Relaxed structures from a DFT study of an ordered monolayer of the sulfonic acid C8H18O3S (R-SO3H → RSO3* + H*, R = octyl, H* on a surface anion) on bare tetragonal SrTiO3(001), TiO2-ended

They can include metastable forms, forms that only their symmetry keeps from distorting, and reference structures, such as a clean host or a free molecule. Many lattices were held, and may come from another functional. Learned potentials proposed many of the starting structures, and made any amorphous part.

A slab (16 C, 36 H, 54 O, 2 S, 12 Sr and 18 Ti atoms), relaxed in rev-vdW-DF2 with the first 30 atoms held:
138
Lattice="-5.5023 11.0046 0 -5.5023 -5.5023 0 0 0 42" pbc="T T F"
O -4.134 -4.062 1.019
O -6.871 -1.326 1
O -4.126 -1.311 1.007
O -1.369 -1.326 1
O -6.892 1.425 1.011
O -4.134 1.44 1.019
O -1.39 1.425 1.011
O -9.629 4.192 1.007
O -6.871 4.176 1
O -4.126 4.192 1.007
O -6.892 6.927 1.011
O -4.134 6.943 1.019
Ti -5.51 -0.082 1.092
Ti -8.258 2.672 1.094
Ti -2.755 2.672 1.094
Ti -5.51 5.42 1.092
Ti -8.258 8.175 1.094
Ti -5.51 10.922 1.092
Sr -5.503 -2.794 2.84
Sr -2.763 -0.042 2.839
Sr -5.503 2.709 2.84
Sr -8.266 5.46 2.839
Sr -2.763 5.46 2.839
Sr -5.503 8.211 2.84
O -2.747 -2.715 2.94
O -5.512 0.015 2.94
O -0.01 0.015 2.94
O -8.249 2.787 2.94
O -2.747 2.787 2.94
O -5.512 5.518 2.94
O -4.227 -1.465 4.821
O -4.201 4.032 4.837
O -9.737 4.061 4.829
O -6.969 -1.284 4.94
O -1.47 -1.263 4.924
O -4.027 1.293 4.894
Ti -2.778 2.719 4.883
O -6.963 4.227 4.911
Ti -5.51 5.461 4.95
O -9.549 6.797 4.912
O -4.04 6.807 4.905
Ti -5.515 10.959 4.877
Ti -2.78 -2.772 4.958
Ti -5.509 -0.051 4.953
O -6.802 1.473 5.004
O -1.286 1.477 5.004
Ti -8.271 2.73 4.958
O -6.794 6.967 4.997
Sr -8.271 5.486 6.842
Sr -5.492 -2.748 6.891
O -2.856 -2.621 6.873
O -5.356 -0.078 6.874
Sr -2.793 -0.048 6.906
Sr -5.535 2.736 6.874
O -2.861 2.838 6.905
O -8.38 2.931 6.88
O -10.894 5.412 6.908
O -5.349 5.383 6.878
Sr -2.778 5.476 6.851
Sr -5.516 8.222 6.863
O -6.914 1.33 8.437
O -6.935 6.852 8.436
O -6.793 -1.419 8.747
Ti -0.091 -0.019 8.729
Ti -2.765 2.656 8.732
O -4.154 7.002 8.745
O -4.168 -4.044 8.784
O -1.411 1.338 8.769
O -4.181 1.54 8.833
Ti -8.185 2.563 8.848
O -6.77 4.11 8.777
Ti -5.694 5.585 8.838
O -6.725 9.582 8.801
Ti -2.848 -2.785 8.882
O -4.021 -1.268 8.943
Ti -5.533 -0.1 8.866
O -3.911 4.33 9.224
O -9.464 4.338 9.3
H -8.816 4.953 9.709
H -3.306 4.962 9.671
O -6.058 0.373 10.767
O -7.725 2.212 10.838
H -5.098 3.018 10.762
O -5.952 6.095 10.814
O -7.826 7.736 10.785
H -2.549 2.944 11.207
H -5.21 8.712 11.274
S -6.638 1.493 11.592
S -6.795 7.035 11.633
C -5.307 2.658 11.781
H -5.51 -2.345 11.893
H -3.914 1.008 11.971
C -5.724 8.351 12.182
C -2.823 2.846 12.284
C -4.087 1.998 12.428
H -5.716 3.495 12.372
H -6.428 9.128 12.527
H -3.008 3.882 12.625
H -1.408 1.245 12.667
O -7.399 6.359 12.752
C -5.887 -2.347 12.935
H -3.206 -1.596 12.919
O -7.091 1.009 12.869
H -3.979 7.276 12.882
C -1.625 2.267 13.036
H -6.188 -1.307 13.149
H -9.204 4.337 13.076
C -4.752 7.947 13.287
H -4.291 1.823 13.499
H -4.334 -3.718 13.618
C -4.761 -2.736 13.893
C -3.648 -1.685 13.93
C -9.605 3.7 13.887
H -1.906 2.154 14.101
H -5.292 7.394 14.075
H -4.1 -0.7 14.151
H -7.653 2.903 14.303
H -10.385 4.301 14.395
H -7.591 8.04 14.758
H -5.176 -2.848 14.913
C -8.47 3.387 14.863
H -7.99 5.496 14.897
C -2.565 -1.993 14.963
H -1.779 -1.219 14.975
H -5.853 4.286 15.14
H -8.806 2.637 15.604
C -7.933 4.632 15.58
H -2.994 -2.042 15.977
C -6.482 4.473 16.035
H -3.842 5.456 16.194
H -6.097 6.593 16.169
H -8.575 4.875 16.447
H -6.38 3.572 16.671
C -5.93 5.688 16.781
C -4.444 5.558 17.113
H -4.253 4.669 17.736
H -6.51 5.84 17.71
H -4.069 6.437 17.66
